First-principles data

ωB97X-D3(BJ) gives gaseous BH2(vinyl)⁺ (doublet, cation of: vinylborane) a B Hirshfeld charge of 0.30 e, a lowest net charge from Hirshfeld population analysis on any single-atom H ligand of the central B of 0.02 e, a highest Hirshfeld (stockholder) charge on a single-atom hydrogen ligand of the boron center of 0.03 e, a Hirshfeld charge on the vinyl group of 0.65 e, a Hirshfeld spin on B of 0.06 and a minimum Hirshfeld Nα − Nβ for one terminal H on the central B of 0.02. ωB97X-D3(BJ) gives gaseous BH(OiPr) (name: hydrido(isopropoxo)boron) a B Hirshfeld charge of 0.08 e, a Hirshfeld partial charge on the terminal hydrogen bound to the central boron of -0.05 e, a net Hirshfeld charge on the OiPr ligand of -0.03 e, a Hirshfeld spin on B of 0.77, a Hirshfeld spin on the terminal H bound directly to the central B of 0.09 and a Hirshfeld spin population on the isopropoxide ligand of 0.14. ωB97X-D3(BJ) gives gaseous BH(NEt2)⁻ (singlet, anion of: (diethylamido)hydridoboron) (remark: the ion is at best metastable) a B Hirshfeld charge of -0.50 e, a Hirshfeld partial charge on the terminal hydrogen bound to the central boron of -0.15 e and a NEt2 ligand charge (Hirshfeld) of -0.35 e. ωB97X-D3(BJ) gives gaseous BMe(NMe3) (name: methyl(trimethylamine)boron) a B Hirshfeld charge of -0.23 e, a methyl ligand charge (Hirshfeld) of -0.13 e and a Hirshfeld charge on the trimethylamine ligand of 0.35 e. ωB97X-D3(BJ) predicts that gaseous B(NMe3) (name: (trimethylamine)boron) has a B Hirshfeld charge of -0.35 e, a Hirshfeld charge on the trimethylamine ligand of 0.35 e, a Hirshfeld spin on B of 0.80 and a Hirshfeld spin population on the trimethylamine ligand of 0.2. ωB97X-D3(BJ) gives gaseous BMe2(PH3)⁺ (singlet, cation of: dimethyl(phosphine)boron) a B Hirshfeld charge of 0.23 e, a Hirshfeld group charge of each methyl ligand of 0.07 e and a Hirshfeld charge of the phosphine ligand of 0.64 e. ωB97X-D3(BJ) gives gaseous BMe2(iPr)⁺ (doublet, cation of: isopropyldimethylborane) a B Hirshfeld charge of 0.31 e, a Hirshfeld group charge of each methyl ligand of 0.10 e, a sum of Hirshfeld atomic charges over the isopropyl group of 0.48 e, a Hirshfeld spin on B of 0.20, a Hirshfeld spin on each CH₃ ligand of 0.06 and a Hirshfeld spin population on the isopropyl ligand of 0.64. ωB97X-D3(BJ) gives gaseous BEt⁺ (doublet, rearranged, cation of: ethylboron) a B Hirshfeld charge of 0.45 e and a Hirshfeld spin on B of 0.79. ωB97X-D3(BJ) predicts that gaseous BF(OH2)⁻ (doublet, in loosely held pieces, anion of: aquafluoroboron) has a B Hirshfeld charge of -0.14 e, a F Hirshfeld charge of -0.27 e, a Hirshfeld spin on B of 0.77 and a Hirshfeld spin on F of 0.11. ωB97X-D3(BJ) gives gaseous BMe3(NMe3)⁺ (doublet, cation of: trimethyl(trimethylamine)boron) a B Hirshfeld charge of 0.16 e, a Hirshfeld charge q of the least positively charged methyl ligand of -0.01 e, a most positive sum of stockholder (Hirshfeld) atomic charges over one methyl ligand of 0.24 e, a Hirshfeld charge on the trimethylamine ligand of 0.61 e, a Hirshfeld spin on B of 0.14 and a lowest Hirshfeld spin population among the CH3 ligands of 0.07. ωB97X-D3(BJ) gives gaseous B(CF3)⁺ (doublet, cation of: (trifluoromethyl)boron) a B Hirshfeld charge of 0.70 e, a Hirshfeld partial charge of the trifluoromethyl (CF₃) ligand of 0.30 e, a Hirshfeld spin on B of 0.73 and a Hirshfeld spin population on the CF3 ligand of 0.27. ωB97X-D3(BJ) gives gaseous BF3(thf)⁺ (doublet, in loosely held pieces, cation of: trifluoro(tetrahydrofuran)boron) a B Hirshfeld charge of 0.45 e, a lowest F Hirshfeld atomic charge of -0.14 e, a most positive F net atomic charge by Hirshfeld partitioning of -0.11 e, a Hirshfeld spin on B of 0.00 and a Hirshfeld atomic spin population of each F of 0.00. ωB97X-D3(BJ) gives gaseous BF3(thf) (name: trifluoro(tetrahydrofuran)boron) a B Hirshfeld charge of 0.25 e, a lowest F Hirshfeld atomic charge of -0.22 e, a most positive F net atomic charge by Hirshfeld partitioning of -0.21 e and a Hirshfeld charge on the tetrahydrofuran ligand of 0.38 e. ωB97X-D3(BJ) predicts that gaseous BOF (name: fluorooxoboron) has a B Hirshfeld charge of 0.46 e, an O Hirshfeld charge of -0.38 e and a F Hirshfeld charge of -0.09 e. ωB97X-D3(BJ) gives gaseous BCl2(NEt2)⁺ (doublet, cation of: dichloro(diethylamino)borane) a B Hirshfeld charge of 0.23 e, a charge on each chlorine atom by Hirshfeld partitioning of 0.05 e, a NEt2 ligand charge (Hirshfeld) of 0.66 e, a Hirshfeld spin on B of 0.04, a Hirshfeld atomic spin population of each Cl of 0.03 and a diethylamido ligand spin population (Hirshfeld) of 0.90. ωB97X-D3(BJ) gives gaseous B(OEt)2⁻ (singlet, anion of: diethoxoboron) a B Hirshfeld charge of -0.28 e and a Hirshfeld charge on each ethoxo ligand of -0.36 e.